First-principles data

At the r2SCAN level, the neutral Se vacancy (V$_{\mathrm{Se}}$) (site 3 of 3) in Cd$_5$HgSSe$_5$ [No. 146] (simulation box of 24 atoms) shows a mean outward shift of the defect site's first shell of neighbours of -0.278 Å and a largest shift of a host atom of 1.357 Å. According to r2SCAN, the neutral Te vacancy (V$_{\mathrm{Te}}$) (site 3 of 3) in MgZn$_5$S$_3$Te$_3$ [No. 156] (simulation box of 36 atoms) has a mean outward shift of the defect site's first shell of neighbours of -0.277 Å and a largest shift of a host atom of 0.525 Å. At the r2SCAN level, the neutral Pt vacancy (Vac$_{\mathrm{Pt}}$) (site 4 of 5) in VCoPt$_{14}$ [No. 123] (simulation box of 32 atoms) shows a mean outward shift of the defect site's first shell of neighbours of -0.083 Å and a largest shift of a host atom of 0.099 Å. According to r2SCAN, neutral antisite Al on the Ni sublattice (Al$_{\mathrm{Ni}}$) in Pt$_3$Ni$_2$CuAl$_6$ [No. 65] (simulation box of 24 atoms) (remark: doubtful: a label or description may not fit the structure that was computed) has a mean outward shift of the defect site's first shell of neighbours of 0.052 Å.